Calculated properties

With r2SCAN+U, we obtain for CsFeO2 (C2) a theoretical density of 3.72 g cm⁻³. With r2SCAN+rVV10, we obtain for Ba2HgAs2 (Ibam) a magnetic moment of 0.00 μ_B/atom.